Calculated properties

r²SCAN on r²SCAN+rVV10 geometries gives the reaction Ge-O + HF → Ge-F + H-O of one molecule with one Ge-O bond in GeO2 in non-crystalline form (at one 1.73 Å bond picked for a low transition state, with the attacked Ge bonded to 4 O, and the leaving O to 2 Ge at an angle of 130° to the bond) (remark: barely checked against measurements; a learned potential made the glass; other bonds change too; probably about 0.2 eV too low, to judge by coupled cluster on molecules; the attacked bond doesn't fully break) an E(TS) − E(free molecule) − E(empty glass) of -0.10 eV and an activation energy relative to the molecule's lowest-energy state next to the bond of 0.41 eV.